bromellite (beryllium monoxide), Nb incorporated on the Be sublattice (Nb$_{\mathrm{Be}}$), μ$_{i}$ = μ$_{i}$(pure element) for every species; rev-vdW-DF2 with HSE06 band edges (remark: not converged with the cell's size; not checked against measurements); energy of defect formation with the Fermi level at the gap centre 7.62 eV; q minimizing the formation energy E$_{f}$(q) at E$_{F}$ = E$_{g}$/2 above the VBM 1 e
luzonite Ga$_{3}$AlAs$_{4}$ (space group P$\bar{4}$3m), Ag incorporated on the Al sublattice (Ag$_{\mathrm{Al}}$), ordered structure, atoms exchanged with the bulk elements; hybrid DFT (HSE06) (remark: not checked against measurements); energy of defect formation with the Fermi level at the gap centre 2.70 eV; q minimizing the formation energy E$_{f}$(q) at E$_{F}$ = E$_{g}$/2 above the VBM -2 e; formation energy in the 0 charge state with the Fermi level at the valence band maximum 3.19 eV; formation energy in the -1 charge state with the Fermi level at the valence band maximum 3.61 eV; formation energy in the -2 charge state with the Fermi level at the valence band maximum 4.38 eV
InAlP$_{2}$ (space group P$\bar{4}$m2), Ga incorporated on the In sublattice (Ga$_{\mathrm{In}}$), μ$_{i}$ = μ$_{i}$(pure element) for every species; hybrid DFT (HSE06) (remark: not checked against measurements); energy of defect formation with the Fermi level at the gap centre -0.33 eV; q minimizing the formation energy E$_{f}$(q) at E$_{F}$ = E$_{g}$/2 above the VBM 0.00 e; formation energy in the 0 charge state with the Fermi level at the valence band maximum -0.33 eV
HfZrO$_{4}$ (hafnium zirconate) (space group P2$_{1}$), Bi incorporated on the Hf sublattice (Bi$_{\mathrm{Hf}}$), ordered structure, atoms exchanged with the bulk elements; r2SCAN with HSE06 band edges (remark: not checked against measurements); energy of defect formation with the Fermi level at the gap centre 8.12 eV; q minimizing the formation energy E$_{f}$(q) at E$_{F}$ = E$_{g}$/2 above the VBM -1 e
WO3 (space group P21/c), Rh on W's site, with the pure elements as reservoirs; r2SCAN with HSE06 band edges (remark: not checked against measurements); energy of defect formation with the Fermi level at the gap centre 8.52 eV; q minimizing the formation energy E$_{f}$(q) at E$_{F}$ = E$_{g}$/2 above the VBM -1 e
InAl$_{3}$P$_{4}$ (space group P$\bar{4}$3m), Y incorporated on the In sublattice (Y$_{\mathrm{In}}$), ordered structure, atoms exchanged with the bulk elements; hybrid DFT (HSE06) (remark: a hybrid suits this metal reservoir poorly; not checked against measurements); energy of defect formation with the Fermi level at the gap centre -0.95 eV; q minimizing the formation energy E$_{f}$(q) at E$_{F}$ = E$_{g}$/2 above the VBM 0.00 e; formation energy in the 0 charge state with the Fermi level at the valence band maximum -0.95 eV
MgAl2O4 spinel (space group Fd-3m), interstitial Ti, with the pure elements as reservoirs; rev-vdW-DF2 with HSE06 band edges (remark: a lower state may be missing; an unsure finite-size correction; not checked against measurements); energy of defect formation with the Fermi level at the gap centre 2.79 eV; q minimizing the formation energy E$_{f}$(q) at E$_{F}$ = E$_{g}$/2 above the VBM 3 e
rhombohedral barium metatitanate, Mg at an interstitial site (Mg$_{\mathrm{i}}$), μ$_{i}$ = μ$_{i}$(pure element) for every species; r2SCAN with HSE06 band edges (remark: a lower state may be missing; not checked against measurements); energy of defect formation with the Fermi level at the gap centre -0.01 eV; q minimizing the formation energy E$_{f}$(q) at E$_{F}$ = E$_{g}$/2 above the VBM 2 e